DFT results

At the HSE level, W on the Mo site (site 2 of 2) in Mo₂Nb₃HfN₆ in P3m1, #156 (substitution level 1/8) shows an electronic DOS in a window of about ±0.4 eV centered on the Fermi energy of 0.305 states/eV per atom.